First-principles data

MnFeCo14 (space group Cmmm)
functional: DFT (r2SCAN)
max. atomic moment: 3.34 μ_B
Js: 2.16 T
abs((N_↑ − N_↓)/(N_↑ + N_↓)) at EF: 64 %
energy gain of the FM state over the most stable alternative spin configuration: 71 meV per magnetic atom

LaFeTeO6 (space group No. 163), neutral missing O atom (VO), oxygen chemical potential at its upper limit
functional: r²SCAN+U
E_f: 3.30 eV

Th2S3-type titanium sesquioxide(101)
functional: DFT (r2SCAN)
specific surface energy: 1.53 J/m²

cubic zirconium mononitride
functional: DFT (r2SCAN)
formation enthalpy: -1.94 eV/atom
lab value: formation enthalpy = -365.3 kJ/mol, or -1.8928 eV/atom (298.15 K)